DFT results

With r2SCAN meta-GGA, we obtain for an yttrium dopant on a lanthanum site (Y$_{La}$) in LaAu (Cmcm, #63) (1 of 12 replaced) a length of lattice vector a of 3.972 Å, a lattice parameter b of 11.47 Å, a c of 4.795 Å, an average distance from the dopant site to its 7 nearest neighbors of 3.124 Å and a volume change per atom of -1.205 %.

With DFT (PBE), we obtain for InHF2 (P4/mmm) a length of lattice vector a of 4.270 Å and a c of 3.704 Å.

Calculations on AuCd$_{3}$ (Pm-3m, #221) with DFT (PBEsol) yield a length of lattice vector a of 4.233 Å.

With DFT (PBE), we obtain for a vanadium dopant on a tungsten site in D019 WCo$_{3}$ (1 of 6 replaced) a length of lattice vector a of 5.091 Å, a c of 4.085 Å, an average distance from the dopant site to its 12 nearest neighbors of 2.528 Å and a volume change per atom of -0.828 %.

With r2SCAN meta-GGA, we obtain for a gallium dopant on a silicon site (Ga$_{Si}$) (site 4 of 7) in ordered Ge$_{0.125}$Si$_{0.875}$ (P2$_{1}$/m, #11) (1 of 28 replaced) a length of lattice vector a of 6.684 Å, a lattice parameter b of 3.875 Å, a c of 12.86 Å, an average distance from the dopant site to its 4 nearest neighbors of 2.392 Å and a volume change per atom of 0.438 %.

With DFT-LDA, we obtain for an antimony dopant on a germanium site (Sb$_{Ge}$) (next to 6 Te) in SnGe$_{2}$SeTe$_{2}$ (P3m1, #156) (1 of 8 replaced) a length of lattice vector a of 4.147 Å, a c of 10.45 Å, an average distance from the dopant site to its 6 nearest neighbors of 3.037 Å and a volume change per atom of 1.124 %.

Calculations on Cu$_{3}$N (Pm-3m, #221) with r2SCAN meta-GGA yield a length of lattice vector a of 3.796 Å. In experiments on it, a = 3.81 Å (D0_9).

Calculations on MoFeCo$_{2}$P$_{2}$ (P-62m, #189) with DFT (PBE) yield a length of lattice vector a of 5.769 Å and a c of 7.219 Å.